Within r²SCAN with HSE06 band edges, largely disordered CuTi in contact with a-HfO2, interfacial oxygen 4.5 nm⁻² (remark: a learned potential made the glass; doubtful) is found to have a hole injection barrier of 4.226 eV. Within HSE06+SOC, a GaP/In0.125Al0.125Ga0.75P heterostructure (substrate: GaP(001)) is found to have a CBO (In0.125Al0.125Ga0.75P relative to GaP) of -0.108 eV, a VBO (GaP relative to In0.125Al0.125Ga0.75P) of -0.001 eV, a calculated bandgap of GaP of 2.218 eV and a calculated bandgap of In0.125Al0.125Ga0.75P of 2.109 eV. Within r²SCAN+rVV10, Cmcm Y3Ge4(001) on P-6m2 WN(0001) is found to have a work of separation of 3.98 J m-2, a minimum atom–atom distance between film and substrate of 2.50 Å and a Φ(Y3Ge4) − Φ(WN) of -1.22 eV. Within r²SCAN+rVV10, LaB6(111) deposited on NiSi2(111) is found to have a work of separation of 1.53 J m-2, a minimum atom–atom distance between film and substrate of 2.09 Å and a Φ(LaB6) − Φ(NiSi2) of -0.74 eV. crystalline AgRe in contact with a-HfO2 was studied in r2SCAN meta-GGA (remark: a learned potential made the glass), where its work function of the separated electrode equals 4.590 eV and its work of separation with slabs frozen at the interface geometry equals 1.577 J m-2. β-In0.25Ga1.75O3/β-Ga2O3 on β-Ga2O3(001) was studied in a dielectric-dependent hybrid+SOC (remark: this method failed a lab check: barrier for holes), where its VBO (β-In0.25Ga1.75O3 relative to β-Ga2O3) equals 0.010 eV. Fm-3m PrH2(111) on P42/mnm MgF2(110) was studied in r²SCAN+rVV10 (remark: this method failed a lab check: work of separation), where its work of separation equals 0.67 J m-2. β-Ga2O3(100) with a Ca2N overlayer was studied in r2SCAN meta-GGA, where its interfacial energy equals -2.89 J m-2. Within r²SCAN+rVV10, F-43m BN(100) on Fm-3m CaSe(100) is found to have a work of separation of 0.61 J m-2, a minimum atom–atom distance between film and substrate of 2.22 Å and an interface dipole (ID) of 1.11 eV. a PbHf0.75Sn0.25O3/PbHfO3 heterostructure (substrate: PbHf0.75Sn0.25O3(001)) was studied in a dielectric-dependent hybrid+SOC (remark: this method failed a lab check: barrier for electrons), where its CBO (PbHfO3 relative to PbHf0.75Sn0.25O3) equals 0.088 eV. Within r²SCAN+rVV10 with HSE06 band edges, the Tl(10-10)/Si3Ge(210) [diamond structure (310)] interface (remark: this method failed a lab check: a barrier's change between two metals on one substrate) is found to have an electron injection barrier of 0.59 eV and a hole injection barrier of 0.24 eV. cubic La(111) deposited on ZnO(0001)A was studied in r²SCAN+rVV10, where its minimum atom–atom distance between film and substrate equals 2.29 Å and its interface dipole (ID) equals -0.50 eV.